Compound & Case & Theory & Remark & Trap depth E$_{c}$ − E$_{t}$ (-/+) [eV] \\
\hline
nitrogen substituting for oxygen in amorphous InGaZnO$_{4}$ & O site, d(O–Ga) = 1.88, 1.96 Å, d(O–Zn) = 2.08 Å and d(O–In) = 2.28 Å in the defect-free cell & r²SCAN & a learned potential made the glass; not checked against measurements, and a related check on crystals missed; the RPA puts such levels lower in energy; one site in one model & 0.57 \\